SnCdO2 (tin cadmium oxide) (P4mm), at the lattice parameters of SnZnO2
functional: PBE+D3(BJ)
harmonic mean of the directional hole effective masses: 0.831 m_0

ZrS2 (zirconium disulfide) (P21/c), +1.2% biaxial strain parallel to (001)
functional: GFN1-xTB (tight binding)
harmonic mean of the directional hole effective masses: 0.920 m_0
energy difference ΔE with respect to the unstrained lattice: 1.904 meV/atom
mean in-plane stress (negative in compression): 1.212 GPa

ordered Sn0.5Ge0.5Si2N4 (Pm), +1.6% biaxial strain parallel to (001)
functional: DFT (PBE)
harmonic mean of the directional hole effective masses: 1.273 m_0
mean in-plane stress (negative in compression): 4.986 GPa

CaHCl (calcium hydride chloride), 2D slab
functional: PBE+SOC
harmonic mean of the directional hole effective masses: 6.464 m_0

ordered GaSe0.25S0.75 (P3m1), +3.6% equibiaxial strain in (0001), other strain components zero
functional: PBE+D3(BJ)
harmonic mean of the directional hole effective masses: 0.310 m_0
mean in-plane stress (negative in compression): 4.068 GPa

CeOS (F-43m)
functional: DFT (PBEsol)
harmonic mean of the directional hole effective masses: 1.235 m_0

Sc3YIn2N6 (scandium yttrium indium nitride) (C2/m)
functional: DFT-LDA
harmonic mean of the directional hole effective masses: 0.517 m_0

ordered Sc0.8In0.2N (R-3m)
functional: rSCAN
harmonic mean of the directional hole effective masses: 0.398 m_0